DFT-PBEsol run on ZnSnN₂(112̄0) surface in #156, 3.4 Å thick finished: surface formation energy = 1.11 J/m2
DFT-PBE run on ordered MoSi₀.₅Ge₀.₅(1 0 0) surface in #4, 14.8 Å thick finished: avg. NN distance rNN = 2.503 Å, distance between the top and bottom atomic planes of the slab = 13.58 Å, shortest interatomic contact = 2.437 Å
optB86b-vdW run on CuIn₂(0 1 0) surface in #12, 8.6 Å thick (remark: doubtful) finished: mean density of states in a window of roughly ±0.2 eV centred on EF = 0.501 states/eV per atom
DFT-HSE06 run on spinel CdCr₂S₄ in #227, Co_Cr center, 12.5% Co doping finished: net μ_spin per cell = 21 μ_B, largest atomic spin magnetic moment = 3.115 μ_B
DFT-PBEsol run on Ga2NP in Pmn21, (100) surface, 5.2 Å film finished: calculated Eg^dir = 1.551 eV
PBE+D3(BJ) run on Hf3S2Se3Te in P3m1, neutral Te vacancy, 36-atom cell, from the pure elements finished: E_form = 2.99 eV
DFT-PBE run on W₃Ge₂Si₄(0 1 0) surface in #42, 20.8 Å thick finished: E_vac − EF = 4.32 eV
DFT-PBEsol run on ordered Ba₀.₅Sr₀.₅Ag₂O₂ in #119 finished: directionally averaged hole effective mass (harmonic mean) = 0.510 mₑ